Computed values

aqueous [Cu(CHO2)(H2O)2], distorted T-shaped, singlet, ligand bound by 1 carboxyl O; ligand, in any protonation state: formate / B3LYP-D4/C-PCM with no outer waters / Cu–O_carboxyl bond distance: 1.921 Å / length of the shortest Cu–OH₂ bond: 1.967 Å / longest Cu–water bond distance: 2.372 Å